crystal & space group & system & theory & remark & result \\
\hline
amorphous HfO2 on amorphous SiO2 & - & Hf atom (bonded to 6 O at 2.01 to 2.81 Å; 2.0 Å from the defect's centre; 4.8 Å into the amorphous HfO2 from the other interface) at an O vacancy (charge 0; 5.5 Å into the amorphous HfO2 from the interface) in a stack & PBEsol ΔSCF on HSE06 geometries & atoms' shifts narrowly missed their lab check; one small model of the interface; the frozen core made Hf's shifts 21% too large in test molecules & Hf 4f BE shift (reference: mean peak position inside the amorphous HfO2, defect absent) -0.96 eV; Hf 4f ΔBE (initial-state part, ref. mean BE inside a-HfO2 without the defect) -0.49 eV; core-hole relaxation contribution to the Hf 4f chemical shift vs. the defect-free a-HfO2 interior average -0.47 eV \\
B4 ZnO & - & scandium incorporated on the zinc sublattice, in its lowest form at each charge & r2SCAN meta-GGA & not checked against measurements & relaxation volume ΔV_rel of the +1 charge state, Fermi energy at the valence band edge 6.4 Å³; relaxation volume in charge state +1 with the Fermi level at the conduction band minimum 8.1 Å³; rate of change of the formation energy with equibiaxial tensile strain in (001), charge +1, Fermi level at the top of the valence band -92 meV/%; formation energy change per unit tensile strain under [100] uniaxial stress, q = +1, EF at the valence band maximum -24 meV/% \\
amorphous Ga-Zn oxide (Ga:Zn = 1:1) & - & O atom (neighbours Ga at 1.83 Å (which has 4 O), Ga at 1.92 Å (5 O), Zn at 1.93 Å (5 O)), defect-free, quenched sample 1, 1 eV broadening, energy scale calibrated to ZnO's measured peak & LAK with a full core hole on r2SCAN geometries & not checked against measurements; a learned potential made the glass & O K-edge absorption cross section at the 1st of 3 peaks 1.11 Mb; cross section at the 2nd of 3 maxima in the O K-edge NEXAFS 0.65 Mb; O K-edge XAS peak height (absolute cross section, 3rd of 3 peaks) 0.47 Mb \\
bare Re(0001) surface & - & reaction SiH4 → SiH3* + H* (dissociative adsorption), 1.05 nm² cell & RPBE//r2SCAN+rVV10 & not checked against measurements & ΔE_ads before reaction (negative if bound) -1.93 eV; reaction energy from separated reactants to product -2.14 eV; ΔE_rxn from the separated reactants to the product, at the most favourable site found -2.18 eV \\
Mo3Al & #223 & random distribution of interstitial oxygen, 3.1 per 100 lattice sites, atoms at rest, averaged over directions & PBEsol + Kubo-Greenwood & not checked against measurements & ρ_res 68.6 μΩ·cm; residual electrical resistivity normalized by defect concentration 22 μΩ cm per % of sites \\
the aqueous conversion of [Zn(C6H8N3O2)(H2O)3]⁺ (octahedral, singlet, ligand bound by 1 amine N, 1 carboxyl O and 1 ring N, protonated at ring N) to [Zn(C6H8N3O2)(H2O)]⁺ (tetrahedral, singlet, ligand bound by 1 amine N, 1 carboxyl O and 1 ring N, protonated at ring N) & - & balanced by liquid water; ligand, in any protonation state: L-histidinate & r2SCAN-D4/SMD//B3LYP-D4 with no outer waters & not checked against measurements & standard-state Gibbs free energy change (25 °C) 23.8 kJ mol⁻¹ \\
Nb4N3 & #139 & vacancy-mediated migration of silver, on Nb's site, paired with a vacancy of Nb & optB86b-vdW on r2SCAN geometries & the same calculation in r2SCAN missed its lab check & Q at fixed vacancy concentration 3.15 eV \\
reaction OH* → H* + O* on Si-terminated IrSi(011) (axes b < a < c) precovered with 15.3 Si per nm² & - & 1.57 nm² cell & harmonic transition-state theory on rev-vdW-DF2 & this method missed its lab check on clean surfaces' barriers; the barrier may be too high, as the path starts above the reactants' lowest state; the surface itself rearranges; the layer is metastable & 200 °C forward rate constant, log10(k/s⁻¹) 5.2; 300 °C forward rate constant, log10(k/s⁻¹) 6.4; 400 °C forward rate constant, log10(k/s⁻¹) 7.3 \\
surface reaction SiH2I2* → SiH2I* + I* over CoSi(100) (Co/Si termination) at an acac coverage of 2.6 per nm² & - & 1.56 nm² cell, acac: acetylacetonate & optB88-vdW//rev-vdW-DF2 & the same calculation in rev-vdW-DF2 missed its lab check on clean surfaces' barriers; the clean surface's cell may differ in width & change in transition-state energy from the clean surface, with both energies relative to the gas 1.23 eV \\
an O vacancy near the interface of GeO2 on Ge(110) & - & 4.4 Å into the amorphous GeO2 from interface 1, at a site bonded to 2 Ge & HSE06 hybrid DFT & one site in one model & M_tot (spin) for charge state +1 1 μ_B; minimum Ge–Ge distance across the vacancy (q = +1) 4.24 Å; highest Hirshfeld atomic spin density, on Ge, q = +1 0.61 μ_B \\
Tb-doped tetragonal (P42/nmc) HfO2 with Tb on 18.8% of cation sites and compensating vacancies on 4.69% of O sites & - & stress-free, one quasi-random Hf26Tb6O61 cell & HSE06 on r2SCAN+rVV10 geometries & not checked against measurements; the tetragonal cell is distorted, and is tetragonal only on average; nearer to cubic than to tetragonal; 4f levels left out & calculated energy gap (counting any defect levels) 5.75 eV \\
the sublimation Hg2(S2CNEt2)4(s) → Hg2(S2CNEt2)4(g) & - & molecular crystal, space group P21/c, 2 formula units per primitive cell & r2SCAN-D4//rev-vdW-DF2 & the same calculation in rev-vdW-DF2 missed its lab check on differences between like compounds & static energy of sublimation ΔE_sub, phonons and molecular vibrations excluded 229.5 kJ mol⁻¹; estimated sublimation enthalpy ΔH_sub at 298 K (static ΔE_sub − 2RT) 224.6 kJ mol⁻¹; D4 dispersion correction to the static sublimation energy 135.3 kJ mol⁻¹ \\
h-BN & #194 & complex formed by aluminum incorporated on the boron sublattice and aluminum incorporated on the boron sublattice, at the measured lattice, charge +1, spin 1/2, about C2 symmetry, nucleus: B with 3 N at 1.42 to 1.47 Å, 2.88 Å from the atom with the most spin, mean of 2 alike & DD-PBE0 on HSE06 geometries & - & isotropic hyperfine parameter a for ¹¹B -4.13 MHz; ¹¹B anisotropic hyperfine constant b (A∥ = a + 2b) 0.66 MHz; nuclear quadrupole coupling constant of ¹¹B 3.79 MHz; Voronoi spin population of the atom 0.001 electrons \\
Si & Fd-3m & interstitial Ga at the 30° Shockley partial, Burgers vector 1/6⟨112⟩, line along ⟨110⟩, glide plane (111), core structure: glide set, with its core atoms paired along the line, one defect per 15.4 Å of line & dielectric-dependent r2SCAN hybrid on r2SCAN geometries & the same calculation in r2SCAN missed its lab check & segregation energy to the dislocation for charge state +1, sign chosen so that positive means attraction 1.48 eV \\
MgCp2 adsorbed on bare GaN(10-10) & - & coverage 1.01 per nm², intact & r2SCAN+rVV10 & not checked against measurements; partly dissociated, with a bond stretched by over 18% & adsorption energy, negative when adsorption is favourable -3.05 eV \\
intergranular copper diffusion along the Σ3(112)[1-10] symmetrical tilt boundary in fcc iridium & - & - & GGA-PBEsol & the same calculation in r2SCAN missed its lab check & Em of the Cu–vacancy complex on Ir sites, ∥ [1-10] 1.68 eV; Em of the Cu–vacancy complex on Ir sites, ∥ [11-1] 1.69 eV; Em^[1-10] (Cu interstitial/interstitialcy) 1.30 eV \\
α-cristobalite SiO2(101) terminated by 4.9 non-geminal single silanol groups per nm² & - & reaction O-Mn(EtCp)* + H2 → O-MnH* + EtCpH (co-reactant's ligand exchange; following O-H* + Mn(EtCp)2 → O-Mn(EtCp)* + EtCpH; the grafted Mn is bonded to one O and one OH of the surface), 1.63 nm² cell & rev-vdW-DF2//r2SCAN+rVV10 & r2SCAN+rVV10 missed its lab check on barriers & Ea from the adsorbed state 1.04 eV; ETS − E(separated reactants) 1.00 eV; ΔE‡_rev (adsorbed products) 0.59 eV; effective energy barrier including the desorption step (largest climb from any state to any later state) 1.26 eV \\
monoclinic HfO2 & - & complex formed by titanium incorporated on the hafnium sublattice and strontium incorporated on the hafnium sublattice, charge -1, spin 1/2, about C1 symmetry, nucleus: Ti with 6 O at 1.84 to 2.17 Å, part of the defect, 2.85 Å from the atom with the most spin & PBEsol on HSE06 geometries & not checked against measurements; this charge is never the stable one & ⁴⁷Ti QCC -22.4 MHz \\
ZnS & #186 & brittle cleavage parallel to the (0001) crystallographic plane, wurtzite structure, cut between atomic planes 2.34 Å apart, with Zn outermost on one side and S on the other & r2SCAN meta-GGA & not checked against measurements & maximum traction under rigid separation 17.2 GPa; opening displacement at peak traction 0.6 Å \\
amorphous Ta2O5 with 4.7 OH per nm² & - & C atom (in C8H20N2OTa; bonded to 2 H, N and C; C-N 1.46 Å, C-C 1.52 Å) of the adsorbed product of the step O-Ta(NtBu)(NEt2)2* + H2O → O-Ta(NtBu)(NEt2)(OH)* + HNEt2 (earlier: Ta(NtBu)(NEt2)3 binds at O-H and loses NEt2 as HNEt2), coverage 0.79 per nm² & HSE06 ΔSCF on r2SCAN+rVV10 geometries & not checked against measurements; one small patch, and a learned potential made the glass; the surface is metastable, as it has a lower form; the product may have lower forms & core-level C 1s binding-energy shift (relative to C bonded to 2 H, N and C in gaseous Ta(NtBu)(NEt2)3, a mean over 6 such atoms) -0.72 eV \\
SiH2(NHtBu)2 adsorbed on Ge(100)-(2×1), with one OH and one H on each dimer, and every OH on the same side of the row & - & coverage 0.39 per nm², intact & r2SCAN+rVV10 & at best metastable, as a reacted form is lower in r2SCAN+rVV10 & Q_Bader(adsorbate), net 0.06 e; vacuum energy level shift on adsorption -0.09 eV \\
monoclinic ZrO2 & P21/c & C on O's site next to N on O's site, charge 0, spin 1/2, on the O site with 4 Zr at a mean 2.21 Å and the O site with 3 Zr at a mean 2.09 Å, about C1 symmetry, nucleus: Zr with 6 O at 2.07 to 2.31 Å and 1 C at 2.41 Å, 3.69 Å from the atom with the most spin & HSE06 hybrid DFT & this charge is never the stable one; the isotropic part lacks core polarization & anisotropic component (A∥ − A_iso)/2 of the ⁹¹Zr hyperfine tensor -5.96 MHz \\
interstitial H near the interface of Al2O3 on cation-terminated In0.5Ga0.5As(001) & - & 7.3 Å into the In0.5Ga0.5As from interface 1, the upper cation-terminated (001) face of In0.5Ga0.5As against Al2O3, bonded to 1 As at charge +1, bonded to 1 Ga at charge -1 & HSE06 hybrid DFT & one site in one model; one charge is only metastable; this method missed its lab check; includes rebonding & vertical transition level relative to the valence band maximum of In0.5Ga0.5As, q = 0 → +1 0.69 eV; Franck-Condon shift in the final state of the 0 → +1 charge transition 0.39 eV; mass-weighted structural difference between the equilibrium geometries in charge states +1 and 0 3.3 amu^½ Å \\
CH3OH* on Rh(111) at an acac precoverage of 1.3 nm⁻² & - & 1.57 nm² cell, acac: acetylacetonate & RPBE//rev-vdW-DF2 & the same calculation in rev-vdW-DF2 missed its lab check on clean surfaces; the clean surface's cell may differ in width & ΔE_ads relative to the clean surface (positive = weaker adsorption) -0.04 eV \\
amorphous phase of In-Ga-Zn-O with 1:1:2 cation stoichiometry & - & O atom (of a hydroxyl; neighbours Zn at 1.90 Å (which has 4 O), Zn at 2.03 Å (4 O), Zn at 2.19 Å (4 O); H at 1.001 Å; 1.0 Å from the defect) at interstitial H (charge -1; as a hydroxyl; nearest metals Zn at 2.4 Å, Zn at 2.5 Å, Zn at 2.6 Å, Zn at 2.7 Å and In at 2.8 Å) & r2SCAN meta-GGA & not checked against measurements; a learned potential made the glass; it may ionize in a larger cell; metals trap two of the electrons, and in HSE06 such forms are almost never as stable as charge +1; without the cell's charged background, about 0.2 eV higher per unit of positive charge; with the core hole its sign may differ & initial-state ΔBE(O 1s) vs. the O mean in the defect-free film 0.04 eV; defect-induced initial-state shift in the O 1s binding energy of the same atom -0.35 eV \\
V-doped SiGe (F-43m, 7.3×10²⁰ cm⁻³, 3.12% of Ge sites substituted) & - & ordered alloy, periodic array of neutral dopants, at the undoped r2SCAN lattice, no spin-orbit coupling & HSE06 on r2SCAN geometries & not checked against measurements & root-mean-square matrix element for hole scattering by dopants, multiplied by the cell volume, at wavevector transfer 0.57 Å⁻¹ and 0.34 eV from the band edge 77 eV Å³ \\
rutile TiO2 & #136 & silver incorporated on the titanium sublattice, charge 0, spin 1/2, about D2h symmetry, nucleus: O with 2 Ti at 1.92 to 2.01 Å and 1 Ag at 2.01 Å, 2.01 Å from the atom with the most spin, mean of 4 alike & HSE06 hybrid DFT & this charge is never the stable one & isotropic ¹⁷O hyperfine constant A_iso -12.9 MHz; anisotropic ¹⁷O hyperfine coupling constant b (A∥ = a + 2b) -6.53 MHz; ¹⁷O nuclear quadrupole coupling e²Qq/h -8.55 MHz; EFG asymmetry parameter η 0.43; Voronoi spin population of the atom 0.036 electrons; spin-up minus spin-down s occupation in the atom's PAW sphere 0.002 electrons \\
N2O adsorbed on fluorinated bixbyite In2O3(111), with 3.4 bridging F per nm² & - & coverage 0.56 per nm², intact & HSE06-D3//r2SCAN+rVV10 & not checked against measurements & adsorption energy, negative when adsorption is favourable -0.42 eV \\
SnO2 in non-crystalline form & - & one He atom, at one cell's lowest site, centred 2.7 Å from the nearest atom of the undisturbed glass, closest contact He to O 2.71 Å & r2SCAN on r2SCAN+rVV10 geometries & not checked against measurements; a learned potential made the glass & E_sol (vs. free gas, < 0 if bound) 0.04 eV \\
AlN(0001) with 0.75 ML F (relative to top-layer Al) & - & ligand transfer F* + Hacac → acac* + HF, which hands acac to a top Al atom (originally bonded to 3 N and 3 F), 1.33 nm² cell & r2SCAN+rVV10 & other bonds change too; the polar slab has an unscreened field; the product has a lower form & zero-point energy correction to the reaction energy, from separated reactants to separated products -0.10 eV \\
bare Cu(111) & - & Si atom (in H3OSi; bonded to 2 H and O, and to 3 Cu of the surface) of reacted SiH3(OH) (split into H3OSi (on Cu) and H (on Cu)), coverage 1.14 per nm² & RPBE ΔSCF on r2SCAN+rVV10 geometries & its lab check passed, but had no case like this; other products may be lower & binding energy of the Si 2p3/2 photoemission line (zero at the Fermi level, calibrated using one measured line) 100.15 eV \\
the aqueous cleavage of the Ge-O bond of Ge(OH)3-OSiH3 (a cluster model of SiGe's oxide) by acid hydrolysis with H3O⁺ & - & no further explicit waters, etchant at 1 mol/L, associative path & DLPNO-CCSD(T)/CBS//B3LYP-D4 plus ωB97M-V/SMD solvation & this method missed its lab check; with so few waters the separated reactants lie too high, so the etchant seems too reactive & G_rel of the reactant complex (RC) at 25 °C, with the infinitely separated reactants set to zero 1.9 kJ mol⁻¹; G(TS1) − G(separated reactants) for Ge–O bond formation with H transfer at 25 °C 59.6 kJ mol⁻¹; Gibbs free energy of the intermediate (adduct) relative to the separated reactants at 25 °C 21.2 kJ mol⁻¹; product-complex free energy at 25 °C, referenced to the free reactants 22.7 kJ mol⁻¹ \\